Computed values

Compound  Case  Method  Remark  Hf 4f7/2 XPS peak position on a binding-energy scale zeroed at the adsorbate-free surface's vacuum level and calibrated with one measured line [eV]
bare monoclinic HfO2(-111)  Hf atom (bonded to 4 Cl, and to 2 O of the surface) of intact adsorbed HfCl4, coverage 0.76 per nm²  HSE06 ΔSCF on r2SCAN+rVV10 geometries  its lab check passed, but had no case like this; partly dissociated, with a bond stretched by over 18%; its calibration, in a metal, may not carry over; less sure for a transition metal in a compound  22.35